DFT results

Compound  Case  Functional  Remark  Quadrupole coupling C_Q of ¹⁷O [MHz]  Field-gradient asymmetry η
amorphous In-Ga-Zn-O (In:Ga:Zn = 1:2:1)  O atom (neighbours Ga at 1.82 Å (which has 4 O), In at 2.06 Å (4 O), In at 2.24 Å (5 O); 3.21 Å from the defect) at an O vacancy (charge +2; the missing O was bonded to 2 Ga and 1 Zn; nearest metals Zn at 2.1 Å, Ga at 2.7 Å, Ga at 2.9 Å, Ga at 3.3 Å and Ga at 3.3 Å)  HSE06 on r²SCAN geometries  such values missed their lab check; a learned potential made the glass; includes a lasting rearrangement of the glass; the sign means little, as η is near 1  4.93  0.91